Crystal	System	Method	Lattice constant a [Å]	Lattice constant c [Å]	Mean distance from the doped site to its 3 nearest neighbours [Å]	Change in volume per atom [%]
laitakarite (Bi4Se3)	Fe_{Bi} (3-fold site), Fe doping level: 6.25%	r2SCAN+rVV10	4.219	40.50	2.872	-2.801